Calculated properties

## Al₆NbTi (C2/m, no. 12), neutral point defect V_Al (next to 8 Al, 1 Nb and 3 Ti), supercell of 24 atoms
SCAN results
density of states N(E) averaged over approximately E_F ± 0.4 eV: 0.465 states/eV per atom

## SnPbSeTe (R3m), In substituting for Sn, 1 in 7
rVV10 results
cell parameter a: 4.488 angstrom
c-axis lattice parameter: 22.07 angstrom
mean distance between the dopant and its 6 nearest neighbours: 3.185 angstrom
change in average atomic volume: -1.805 %